Simulation summary

| Compound | Space group | Case | Theory | Remark | Result |
|---|---|---|---|---|---|
| Ir(111): cyclo[CCCH2CHCCHCH2CH]* → cyclo[CCCH2CHCCCH2CH]* + H* | - | - | rev-vdW-DF2 | not checked against measurements | reaction energy relative to isolated adsorbed species, without coadsorbate interactions -0.10 eV |
| amorphous phase of In-Ga-Zn-O with 1:4:1 cation stoichiometry | - | Zn atom (neighbours O at 2.00, 2.01, 2.05, 2.07 and 2.30 Å; H at 1.75 Å; nearest metal Ga at 2.99 Å; 1.75 Å from the defect) at interstitial H (charge 0; as H on metal; nearest metals Zn at 1.7 Å, Ga at 2.1 Å, Ga at 2.6 Å, Ga at 2.7 Å and Ga at 3.1 Å) | LAK on r²SCAN geometries | a learned potential made the glass; the isotropic part lacks core polarization; this form is never the stable one in HSE06 | isotropic HFCC of ⁶⁷Zn -11.7 MHz; principal ⁶⁷Zn HFCC (smallest in magnitude) 11.2 MHz; intermediate-magnitude principal value of the ⁶⁷Zn hyperfine tensor -20.5 MHz; principal value of A(⁶⁷Zn) with the largest magnitude -25.9 MHz |
| gaseous WCp(CO)2⁺ | - | singlet, cation of: dicarbonyl(cyclopentadienyl)tungsten | ωB97X-D3(BJ) | a ground state's spin is unsure | min. W-C distance (centre to ligand) 2.011 Å; maximum W–C distance (central atom to ligand) 2.379 Å; bond angle ∠(C–W–C) 78 deg; carbon–tungsten–cyclopentadienyl angle 118 deg |
| gas-phase reaction Zn(allyl)2 → Zn(allyl) + allyl | - | - | PBE0-D3(BJ) | - | shortest Zn-C distance to the leaving group in the reactant geometry 1.949 Å; longest Zn–C distance to the leaving group in the reactant 3.683 Å; overall Wiberg-Mayer bond order between the leaving ligand and the rest of the complex 0.56; relaxed force constant (1/compliance constant) of the scissile bond 206 N/m; net charge on the dissociating ligand in the undissociated reactant from Bader analysis -0.41 e; electronic dissociation energy to unrelaxed fragments 291 kJ/mol |
| amorphous ternary oxide containing indium and zinc in a mole ratio of 1 to 5 | - | In atom (bonded to 6 O at 2.14 to 2.47 Å), defect-free, quenched sample 1 | r²SCAN with semicore states | such values missed their lab check, which had only other elements; a learned potential made the glass | ¹¹⁵In NQCC (C_Q) 199 MHz |
| zinc-blende GeSi | F-43m | niobium at the germanium position, ordered model, charge +1, Nb relaxed off the site, no free-carrier scattering, 1e20 defects/cm³, 300 K, relaxation-time approximation | r²SCAN + T-matrix and Boltzmann transport | this method missed its lab check on dopants that give free carriers; the real, disordered material conducts heat much less well | frequency below which phonons carry 50% of the heat 1.4 THz; Λ_ph at 50% cumulative κ_ph 760 nm |
| amorphous Si3N4 with surface densities of 4.3 NH2 and 4.3 NH per nm² | - | reaction N-H* + Ru(C6H6)(chd) → N-Ru(C6H6)(chd·H)* (Ru(C6H6)(chd) = (benzene)(1,3-cyclohexadiene)ruthenium) at a full inhibitor layer of acetic acid (bound by AcOH + NH2* → C2H3O2* + NH3; 4.3 per nm²), less one molecule per cell,, 1.16 nm² cell | rev-vdW-DF2//r²SCAN+rVV10 | not checked against measurements; a spectator ligand has slipped on or left its metal; its edge-sharing tetrahedra may be unusually reactive; one patch of a glass that a learned potential made; the slab has a lower form | transition-state level, with the zero of energy at the separated reactants 1.34 eV; energy barrier with respect to the adsorbed state 2.06 eV; ΔE_TS, inhibited minus uninhibited surface, each at its best site 0.39 eV; reaction energy from the separated reactants to the adsorbed products 0.54 eV |
| lone Li adatom on a suspended h-BN sheet, one layer thick, with a tetravacancy of one N and its three neighbours, its 6 edge atoms each saturated with one H | - | at the transition state for passing through | r²SCAN+rVV10 | - | vertical distance from the sheet midplane 0.01 Å; Bader charge of Li 0.52 e; Hirshfeld magnetic moment of Li 0.33 Bohr magnetons; total magnetic moment 1 Bohr magnetons; d_min(Li–N) 2.00 Å; deformation energy of the sheet 0.66 eV |
| hydroxylated β-Ga2O3(010) (initially 5.8 terminal and 5.8 bridging OH/nm²) with 11.6 OH/nm² replaced by Cl | - | 1.37 nm² cell | r²SCAN+rVV10 | a rebuilt layer, which a real surface needn't reach | initial mean Bader charge on lifted surface Ga with 4 bonds to added Cl 1.95 e; mean Bader charge after the modification, lifted surface Ga bonded to 4 Cl of the added atoms 1.66 e |
| surface reaction Al(Me-amd)Cl(ads) → AlCl(ads) + Me-amd(ads) on Al3Sc(111) with mixed Al/Sc termination | - | Me-amd: N,N'-dimethylacetamidinate | harmonic transition-state theory on optB88-vdW//rev-vdW-DF2 | the same calculation in rev-vdW-DF2 missed its lab check on barriers | log₁₀ of the forward rate constant k_f (s⁻¹) at 200 °C 7.1; log₁₀ of the forward rate constant k_f (s⁻¹) at 300 °C 7.8; log₁₀ of the forward rate constant k_f (s⁻¹) at 400 °C 8.2; 300 °C reverse rate constant per site at unit coverages, log10(k/s⁻¹) 11.0 |
| Ga-site Si in free-standing GaSe single layer | - | - | HSE06 | one charge is never the lowest in HSE06 (negative U); such values missed their lab check | donor level (0/+) above E_v 2.19 eV; donor ionization energy (0/+) 0.66 eV; charge-state transition energy E(+1/0) on the absolute vacuum scale -4.12 eV; acceptor ionization energy (−/0) 2.11 eV; acceptor level (−/0) below E_c 0.74 eV; charge-state transition energy E(0/-1) on the absolute vacuum scale -4.20 eV |
| gas-phase dissociative electron attachment e⁻ + MoMeF4 → MoF4⁻ + CH3 | - | - | CCSD(T)//ωB97X-D3(BJ) | not checked against measurements | thermodynamic threshold (T = 0 K) -0.64 eV |